DFT results

We ran PBE0 on monoclinic Na3Mg2SbO6 (C2/m, #12) and found that its band gap by PBE0 is 5.88 eV. When CsOH·2H2O (P4mm) is calculated with PBE0, the band gap by PBE0 is 7.30 eV. When orthorhombic RaBaSiS4 (Pnma, #62) is calculated with PBE0, the band gap by PBE0 is 4.99 eV. We ran PBE0 on tetragonal dimanganese silicate (I-42d, #122) and found that its band gap by PBE0 is 4.76 eV. When MnAs2O4 (P21) is calculated with PBE0, the band gap by PBE0 is 5.50 eV. We ran PBE0 on rhombohedral TlTeO3F3 (R3, #146) and found that its band gap by PBE0 is 3.12 eV. When tetragonal RbCrF3 perovskite is calculated with PBE0, the band gap by PBE0 is 4.71 eV. When tetragonal BeMnSiO4 (I-4, #82) is calculated with PBE0, the band gap by PBE0 is 5.67 eV. When cubic Ac2BeSiO6 (Fm-3m, #225) is calculated with PBE0, the band gap by PBE0 is 6.53 eV. We ran PBE0 on triclinic NaFe2F6 (P1, #1) and found that its band gap by PBE0 is 2.44 eV. We ran PBE0 on trigonal NaCaFeF6 (P-31c, #163) and found that its band gap by PBE0 is 6.26 eV. We ran PBE0 on Li2BaS2 (P-3m1) and found that its band gap by PBE0 is 4.40 eV. When rhombohedral KGaF3 (R-3m, #166) is calculated with PBE0, the band gap by PBE0 is 5.34 eV. When Mg2FeO3 (C2/m) is calculated with PBE0, the band gap by PBE0 is 2.81 eV. When tetragonal MnB2O4 (I-4, #82) is calculated with PBE0, the band gap by PBE0 is 6.65 eV. When tetragonal K2MnCl5 (P4/mmm, #123) is calculated with PBE0, the band gap by PBE0 is 2.96 eV.